DFT results

- monoclinic zirconia (P2$_{1}$/c), $\mathrm{Cl_{O}}$-$\mathrm{F_{i}}$ complex, charge +1, spin 1/2, on the O site with 3 Zr at a mean 2.09 Å, about C1 symmetry, nucleus: Zr with 7 O at 2.04 to 2.36 Å and 1 Cl at 2.92 Å, 2.18 Å from the atom with the most spin: DD-PBE0 on HSE06 geometries (remark: this charge is never the stable one; the isotropic part lacks core polarization) b(⁹¹Zr) (axial hf coupling, A∥ = a + 2b) 0.46 MHz